We ran CCSD(T) (Psi4, basis: cc-pV(T+d)Z) on the insertion of SiF<sub>2</sub> into the H<sub>3</sub>Si–OH bond and found that its insertion barrier is 31.27 kJ/mol.

We ran CCSD(T) at the basis limit on the insertion of CF2 into H3Si-F and found that its insertion barrier is 79.91 kJ/mol and its reaction energy is -71.22 kJ/mol.

We ran CCSD(T) at the basis limit on the insertion of Al(OH) into H3Si-SiHCl2 and found that its insertion barrier is 119.20 kJ/mol and its reaction energy is -66.60 kJ/mol.

We ran ωB97M-V (Psi4) on the insertion of SiH2 into H3C-GeH3 and found that its insertion barrier is 57.39 kJ/mol.

When the insertion of CF<sub>2</sub> into the H<sub>3</sub>Si–OCH<sub>3</sub> bond is calculated with CCSD(T) (Psi4, basis: def2-TZVPD), the insertion barrier is 32.81 kJ/mol.

We ran MP2 (PySCF, basis: jun-cc-pV(Q+d)Z) on the oxidative addition of the H<sub>3</sub>Si–Cl bond to BF and found that its insertion barrier is 51.69 kJ/mol.

We ran ωB97M-V (PySCF) on the insertion of B(OH) into the H<sub>3</sub>CH<sub>2</sub>Si–SnH<sub>3</sub> bond and found that its insertion barrier is 46.91 kJ/mol.

We ran CCSD(T) at the basis limit on the insertion of SnHF into the H<sub>3</sub>Si–AsH<sub>2</sub> bond and found that its insertion barrier is 77.45 kJ/mol and its reaction energy is -81.50 kJ/mol.

We ran CCSD(T) at the basis limit on the insertion of GaH into the H<sub>3</sub>CH<sub>2</sub>Si–NH<sub>2</sub> bond and found that its insertion barrier is 77.62 kJ/mol and its reaction energy is -72.31 kJ/mol.

We ran MP2 (PySCF, basis: jun-cc-pV(Q+d)Z) on the insertion of AlH into the H<sub>3</sub>CH<sub>2</sub>Si–OH bond and found that its insertion barrier is 11.20 kJ/mol.

We ran CCSD(T) (Psi4, basis: cc-pV(T+d)Z) on the insertion of CCl(NH<sub>2</sub>) into the H<sub>3</sub>Si–SiH<sub>2</sub>CH<sub>3</sub> bond and found that its insertion barrier is 37.42 kJ/mol.

When the insertion of CHF into the H<sub>3</sub>Ge–GeH<sub>3</sub> bond is calculated with CCSD(T) at the basis limit, the insertion barrier is 17.69 kJ/mol and the reaction energy is -294.62 kJ/mol.